Calculated properties

trigonal VTa3Se8 (space group P3m1) | PBE | magnetic moment per atom: 0.08 μB per atom